First-principles data

formula; space group; theory; incompressibility [GPa]
Ni₂CuZn; Pmma; r2SCAN; 179
Sc₂Nb₅Ga₃Al₂₀; Cmmm; r2SCAN; 120
LuNi₃; Pm3̄m; r2SCAN; 148
Lu₆Y₅AgO₁₈; P1̄; r2SCAN; 141
MnFeNi4Rh2; P4mm; r2SCAN; 206
KHf₃O₂N₂; R3̄m; r²SCAN+rVV10; 174
InAl₂Cl₇; C2; r2SCAN; 6
Ti4Mn3Fe3Ni2; P-6m2; r2SCAN; 121
HfZr₂Se₆; P3̄m1; r²SCAN+D4; 31
CsSc₂ThTe₂; P3̄m1; r2SCAN; 35
CdCON₂H₄Cl₂; P1̄; r²SCAN+rVV10; 20
Ca₃Al₂As₄; C2/c; r²SCAN+rVV10; 56